Simulation summary

Nb3Cr(110) slab (Fm-3m), 4.5 Å film by SOGGA => work function 4.40 eV
BaCa3Pd(100) slab (I4mm), 5.7 Å film by r²SCAN => work function 2.38 eV
HfIrCoIn(110) slab (F-43m), 6.7 Å film by HSE (remark: doubtful) => work function 4.34 eV
CaSc2Pt3(110) slab (P4/mmm), 9.2 Å film by HISS => work function 3.42 eV
Sc3RhCo2Ge3(010) slab (Amm2), 5.5 Å film by GGA-PBEsol => work function 3.65 eV
In2SbSe(110) slab (P4/mmm), 11.9 Å film by BEEF-vdW => work function 4.55 eV
PdAuAg4(100) slab (C2/m), 17.0 Å film by HSE12 => work function 4.04 eV
Ag3O4(010) slab (P21/c), 4.6 Å film by GGA-PBEsol => work function 6.36 eV